According to GGA-PBEsol, a (10-10)-oriented surface of hexagonal hafnium mononitride (HfN) (space group P63/mmc, No. 194) (8.1 Å slab) has a DOS within ~0.2 eV of EF of 0.350 states/eV per atom.

According to HSE06+D3(BJ), a neutral Se-site vacancy (VSe) (site 7 of 7) in triclinic ordered In0.5Ga0.5S0.125Se0.875 (space group P1, No. 1) (32 atoms per supercell) has a calculated largest energy gap near the Fermi level of 0.972 eV and a calculated HOMO-LUMO gap of 0.972 eV.

According to HSE, N at the C position (NC) (next to 6 Ta) in monoclinic Zr2Ta2MoC5 (space group C2/m, No. 12) (substituted fraction x = 1/15) has a DOS within ~0.4 eV of EF of 0.167 states/eV per atom.

At the HSE level, the (010) surface of Hf2CuGe2 (space group C2/m) (7.6 Å film) shows a DOS within ~0.2 eV of EF of 0.495 states/eV per atom.

According to optPBE-vdW, rhombohedral LaAuCu2 (space group R3m, No. 160) has a calculated VBM–CBM gap of 0.00 eV.

According to SG4, an isolated sheet of monoclinic TaMo4S10 (space group Cm, No. 8) (1 ML) has a work function Φ of 5.69 eV.

At the WC level, Li at the Au position (LiAu) in cubic Zr3Au2Al (space group Fd-3m, No. 227) (substituted fraction x = 1/8) (remark: doubtful: the moment doesn't fit the electron count, so bands are partly filled on this k-mesh) shows a total magnetic moment per cell of 0.737 μB and a maximum spin magnetic moment on a single atom of 0.063 μB.

At the r²SCAN level, orthorhombic ordered In0.6Al0.4P0.8As0.2 (space group Imm2, No. 44) shows a reciprocal of the direction-averaged inverse hole effective mass of 0.255 mₑ.

According to GGA-PBEsol, monoclinic Rb4IrO4 (space group C2/m, No. 12) (remark: doubtful: the gap is so narrow that the bands may be inverted) has a CBM effective mass of 4.57 mₑ.

At the GGA-PBEsol level, YZr3Al8 (space group R3m) shows a DOS within ~0.4 eV of EF of 0.408 states/eV per atom.

According to rVV10, a sheet of Hf3TiTe8 (space group R-3m) (1 layer) has a work function Φ of 4.95 eV.

At the HSE level, the monoclinic Ba2MgB2S6(100) surface (space group C2/m, No. 12) (9.9 Å slab) shows an avg. NN distance rNN of 2.130 angstrom, a vertical distance between the film's topmost and bottommost nuclei of 9.735 angstrom and a smallest interatomic separation of 1.768 angstrom.

According to HSE12s, the (110) surface of Fe4PtNi (space group Pmmm) (6.2 Å film) has a calculated VBM–CBM gap of 0.00 eV.

At the GGA-PBEsol level, Y3CTe (space group Cmcm) shows a DOS within ~0.4 eV of EF of 0.784 states/eV per atom.

According to rMS-RPBEl, the hexagonal Ti3AsSe3(11-20) surface (space group P63/m, No. 176) (9.8 Å slab) has a DOS within ~0.2 eV of EF of 0.538 states/eV per atom.

At the r2SCAN+rVV10 level, trigonal RuRhCoAl (space group P3m1, No. 156) shows a DOS within ~0.2 eV of EF of 0.577 states/eV per atom, a mean Fermi velocity ⟨vF⟩ of 4.220 10⁵ m/s, a degree of spin polarisation around EF of -17.05 % and a maximum spin magnetic moment on a single atom of 2.123 μB.